DFT results

The reaction Ru(EtCp)(dmpd) → C14H19Ru* + H* (by C-H scission; Ru(EtCp)(dmpd) = (2,4-dimethylpentadienyl)(ethylcyclopentadienyl)ruthenium) at a full inhibitor layer of (dimethylamino)trimethylsilane (bound by SiMe3(NMe2) → SiC5H14N* + ½ H2; 1.9 per nm²) on clean (0001) surface of ruthenium (1.57 nm² cell) was studied in r2SCAN+rVV10 (remark: the inhibitors move aside, over an unknown barrier), where its q_B(reacting Ru, TS) from Bader charge analysis equals 0.09 e, its q_B(reacting C, TS) from Bader charge analysis equals -0.14 e and its q_B(reacting H, TS) from Bader charge analysis equals -0.07 e.